DFT results

formula & space group & case & functional & remark & result \\
\hline
MgGa$_{2}$O$_{4}$ & Cmce, orthorhombic & - & HSE06 hybrid DFT & - & volume per atom 10.9 A^3/atom \\
Ir$_{3}$Ni$_{4}$ & C2/m, monoclinic & - & PET-OMat-S (machine-learned potential) & - & VRH shear modulus G 113.1 GPa; polycrystalline Young's modulus (Hill) 295.8 GPa; VRH Poisson's ratio 0.308; longitudinal sound velocity v$_{l}$ (polycrystalline) 5.132 km s⁻¹; aggregate shear-wave velocity V$_{S}$ 2.703 km s⁻¹; θ$_{D}$ from elastic constants 388.4 K \\
Fe$_{4}$Si$_{3}$Ge$_{3}$ & C222, orthorhombic & -0.75% uniaxial deformation along [001] & r2SCAN meta-GGA & - & unit cell dimension a 7.616 Å; lattice constant b 7.654 Å; lattice parameter c 8.569 Å; ρ 6.988 g/cm^3; average nearest-neighbor distance 2.252 Å; d$_{min}$(Fe–first shell) 2.228 Å \\
TaCo$_{2}$ & Fd$\bar{3}$m, cubic & -0.75% equibiaxial strain in (001) & r2SCAN meta-GGA & doubtful & E$_{strain}$ 1.508 meV/atom; mean in-plane normal stress in the tension-positive convention -2.487 GPa \\